First-principles data

tetragonal NaMnSb (P4/nmm), start: r²SCAN; spin-polarised G0W0@r2SCAN; G0W0 quasiparticle energy of the lowest unoccupied d level measured from EC (r2SCAN start) 0.00 eV